| formula | space group | case | method | remark | effective activation energy for Re vacancy-mediated diffusion along the a axis at 300 °C (formation + migration) [eV] |
|---|---|---|---|---|---|
| Al6Re | Cmcm | 0.2 at% Re above stoichiometry | r2SCAN + dilute-defect thermodynamics | this method missed its lab check on diffusion in compounds; a lower path may exist; may not be converged with the cell's size | 6.98 |